DFT results

ωB97X-D3(BJ) run on gaseous MoO2Cl(OEt)⁺, doublet, cation of: chloro(ethoxo)dioxomolybdenum (remark: the ion is at best metastable) finished: largest O-Mo-O angle = 107 degrees
ωB97X-D3(BJ) run on gaseous MoO2Cl(OH), name: chloro(hydroxo)dioxomolybdenum finished: largest O-Mo-O angle = 110 degrees